First-principles data

Compound; Symmetry; Case; Functional; Remark; Result
IrY2Si; Amm2; -; rev-vdW-DF2; -; "N(E) within ~0.2 eV of EF 0.665 states/eV per atom; average Fermi velocity 3.218 10⁵ m/s"
Zr2Ir3Al2; R-3m; on the lattice of Zr2Ir3In2; mBEEF; -; N(E) within ~0.2 eV of EF 0.316 states/eV per atom
InRhHf4; P4/mmm; -; DFT (r2SCAN); -; "N(E) within ~0.2 eV of EF 0.590 states/eV per atom; intraband plasma frequency ωp (isotropic average) 3.813 eV; ħω_p,ab 4.391 eV; c-axis unscreened plasma energy 2.251 eV; direction-averaged ρλ 16.50 10⁻¹⁶ Ω m²; in-plane ρ0 × λ (⊥ c) 12.53 10⁻¹⁶ Ω m²"
ZrWSiGe; Pmm2; -; r2SCAN+rVV10; -; N(E) within ~0.2 eV of EF 0.391 states/eV per atom
fluorite-type Al2Pt; Fm-3m; under uniaxial strain of -3.6% in the [001] direction, other dimensions fixed; HSE12s; -; "N(E) within ~0.2 eV of EF 0.331 states/eV per atom; average Fermi velocity 11.64 10⁵ m/s; total energy per atom referenced to zero strain 15.94 meV per atom; uniaxial stress (tension positive) -8.375 GPa"
NbRuIrCo; Pmmm; -; MGGAC; -; "N(E) within ~0.2 eV of EF 0.716 states/eV per atom; average Fermi velocity 4.445 10⁵ m/s"
Pd4S; P-421c; uniaxial strain ∥ [110]: +2%; hybrid DFT (HSE06); -; "N(E) within ~0.2 eV of EF 0.370 states/eV per atom; total energy per atom referenced to zero strain 2.145 meV per atom; uniaxial stress (tension positive) 2.289 GPa"
RuTi3; Cmcm; -; LDA (VWN); -; N(E) within ~0.2 eV of EF 1.033 states/eV per atom
Al7Ni; Fm-3m; -; vdW-DF-C09; doubtful: the k-mesh, or the interpolation on it, may be too coarse; N(E) within ~0.2 eV of EF 0.474 states/eV per atom
TaNbPd4; Pmmm; -; TM; -; N(E) within ~0.2 eV of EF 0.636 states/eV per atom
GaZr3; Pm-3n; -; DFT-LDA; -; N(E) within ~0.2 eV of EF 1.159 states/eV per atom
fluorite-type PtSn2; Fm-3m; -; DFT (PBEsol); -; "N(E) within ~0.2 eV of EF 0.338 states/eV per atom; average Fermi velocity 9.036 10⁵ m/s"
RhIrMo2; P4/mmm; (001) in-plane biaxial strain of +2.4%; MS2; -; "N(E) within ~0.2 eV of EF 0.501 states/eV per atom; average Fermi velocity 6.967 10⁵ m/s; total energy per atom referenced to zero strain 28.73 meV per atom; average in-plane stress (tensile positive) 12.87 GPa"
Ge3Si6C; R3m; -; r2SCAN+SOC; -; N(E) within ~0.2 eV of EF 0.046 states/eV per atom
AlY3N; Pm-3m; -; OFR2; -; N(E) within ~0.2 eV of EF 0.399 states/eV per atom
InGeGaTe3; I4mm; (100) in-plane biaxial strain of -1%; r2SCAN+SOC; doubtful: the average over energy may be far from the value at the Fermi level itself, and can even change the other way; N(E) within ~0.2 eV of EF 0.339 states/eV per atom
NiSb2; Fm-3m; lattice parameters set to PtSb2 values; WC; -; "N(E) within ~0.2 eV of EF 0.433 states/eV per atom; average Fermi velocity 5.680 10⁵ m/s; highest spin moment of any atom 0.000 μ_B"
Al3V2; P4/m; lattice parameters set to Ti2Al3 values; DFT-LDA; -; N(E) within ~0.2 eV of EF 0.778 states/eV per atom
NbHfP2; R3m; -; optPBE-vdW; -; "N(E) within ~0.2 eV of EF 0.591 states/eV per atom; average Fermi velocity 3.964 10⁵ m/s"
CrV2Nb3; Cmmm; (001) in-plane biaxial strain of +2.4%; LAK; -; N(E) within ~0.2 eV of EF 1.350 states/eV per atom
AlZn2Cu4; I4/mmm; -; DFT (PBEsol); -; N(E) within ~0.2 eV of EF 0.268 states/eV per atom
SnTaBa2O6; P4/mmm; uniaxial strain ∥ [110]: +1.5%; HISS; -; "N(E) within ~0.2 eV of EF 0.082 states/eV per atom; total energy per atom referenced to zero strain 2.325 meV per atom; uniaxial stress (tension positive) 3.565 GPa"
SnPdTi; P63/mmc; -; hybrid DFT (HSE06); -; N(E) within ~0.2 eV of EF 0.660 states/eV per atom
NbSiP; P4/nmm; +4.5% shear deformation between [001] and [110]; AM05; -; "N(E) within ~0.2 eV of EF 0.177 states/eV per atom; total energy per atom referenced to zero strain 4.635 meV per atom; shear stress 3.073 GPa"
PbSiGe6; I-4; -; DFT (r2SCAN); -; N(E) within ~0.2 eV of EF 0.010 states/eV per atom
MoRu7; P-6m2; -; hybrid DFT (HSE06); -; N(E) within ~0.2 eV of EF 0.666 states/eV per atom
Zn4PdY; R3m; -; DFT (PBEsol); -; N(E) within ~0.2 eV of EF 0.521 states/eV per atom
L11 PtCu; R-3m; +3% biaxial strain in the (11-20) plane; HSE03; -; "N(E) within ~0.2 eV of EF 0.332 states/eV per atom; average Fermi velocity 9.929 10⁵ m/s; total energy per atom referenced to zero strain 27.39 meV per atom; average in-plane stress (tensile positive) 10.15 GPa"
InPdPtSc; F-43m; -; DFT (PBEsol); -; "N(E) within ~0.2 eV of EF 0.469 states/eV per atom; average Fermi velocity 6.655 10⁵ m/s; VRH shear modulus G 37.88 GPa; Young's modulus (Voigt–Reuss–Hill average) 104.8 GPa; stiffness matrix element C11 167.6 GPa; stiffness matrix element C12 141.1 GPa"
MgCa2Si3; R-3m; -; r2SCAN+D3(BJ)-ATM; -; N(E) within ~0.2 eV of EF 0.274 states/eV per atom
ZnNiPdLa; R3m; -; vdW-DF3-opt1; -; "N(E) within ~0.2 eV of EF 0.486 states/eV per atom; average Fermi velocity 4.503 10⁵ m/s"
W4MoC4; I4/m; -; DFT (r2SCAN); -; N(E) within ~0.2 eV of EF 0.546 states/eV per atom